AlCdSbTe (#160) was studied in a search for surface states (r²SCAN+rVV10), where its computed reach of empty surface states into the gap equals 0.07 eV, its computed reach of filled surface states into the gap equals 0.00 eV and its computed part of the gap that surface states fill equals 0.07 eV. TiBa2Si2O8 (#100) was studied in a search for surface states (r²SCAN) (remark: may differ on a face or cut of like energy; a learned potential puts a cut that couldn't be used 0.42 J/m² lower), where its computed reach of empty surface states into the gap equals 0.48 eV, its computed reach of filled surface states into the gap equals 1.19 eV and its computed part of the gap that surface states fill equals 1.66 eV. Be3SrO4 (#190) was studied in a search for surface states (r²SCAN), where its computed reach of empty surface states into the gap equals 0.87 eV, its computed reach of filled surface states into the gap equals 0.19 eV and its computed part of the gap that surface states fill equals 1.06 eV. Cu2Al2TeS3 (C2) was studied in a search for surface states (r²SCAN) (remark: may differ on a face or cut of like energy), where its computed reach of empty surface states into the gap equals 0.00 eV, its computed reach of filled surface states into the gap equals 0.00 eV and its computed part of the gap that surface states fill equals 0.00 eV. Within a search for surface states (r²SCAN+rVV10), HgCd2TeSe2 (Cmc21) (remark: may differ on a face or cut of like energy; a narrow gap among heavy atoms, without spin-orbit coupling) is found to have a computed reach of empty surface states into the gap of 0.00 eV, a computed reach of filled surface states into the gap of 0.00 eV and a computed part of the gap that surface states fill of 0.00 eV. ordered In0.25Ga0.75N (#31) was studied in a search for surface states (r²SCAN+rVV10) (remark: may differ on a face or cut of like energy), where its computed reach of empty surface states into the gap equals 0.18 eV, its computed reach of filled surface states into the gap equals 0.09 eV and its computed part of the gap that surface states fill equals 0.27 eV. Within a search for surface states (r²SCAN), 6H-TiBaO3 (remark: may differ on a face or cut of like energy; the crystal distorts in a learned potential) is found to have a computed reach of empty surface states into the gap of 0.00 eV, a computed reach of filled surface states into the gap of 0.29 eV and a computed part of the gap that surface states fill of 0.29 eV. Sr3Li4Ge2N6 (#12) was studied in a search for surface states (r²SCAN), where its computed reach of empty surface states into the gap equals 0.88 eV, its computed reach of filled surface states into the gap equals 0.01 eV and its computed part of the gap that surface states fill equals 0.89 eV. Within a search for surface states (r²SCAN), ordered ZnGe0.5Si0.5P2 (#82) (remark: may differ on a face or cut of like energy) is found to have a computed reach of empty surface states into the gap of 0.55 eV, a computed reach of filled surface states into the gap of 0.00 eV and a computed part of the gap that surface states fill of 0.55 eV. Within a search for surface states (r²SCAN+rVV10), zinc-blende ZnS is found to have a computed reach of empty surface states into the gap of 0.00 eV, a computed reach of filled surface states into the gap of 0.00 eV and a computed part of the gap that surface states fill of 0.00 eV. zinc-blende GaP (F-43m) was studied in a search for surface states (r²SCAN), where its computed reach of empty surface states into the gap equals 0.53 eV, its computed reach of filled surface states into the gap equals 0.00 eV and its computed part of the gap that surface states fill equals 0.53 eV. chalcopyrite AlCuS2 was studied in a search for surface states (r²SCAN) (remark: may differ on a face or cut of like energy), where its computed reach of empty surface states into the gap equals 0.15 eV, its computed reach of filled surface states into the gap equals 0.00 eV and its computed part of the gap that surface states fill equals 0.15 eV.